DD-PBE0 on HSE06 geometries run on zinc blende BN, Si replacing B neighboring C replacing B, charge +1, spin 1/2, about Cs symmetry (remark: this charge is never the stable one) finished: total boron spin population = 0.16 electrons, total carbon spin population = 0.61 electrons, total nitrogen spin population = 0.22 electrons, total silicon spin population = 0.01 electrons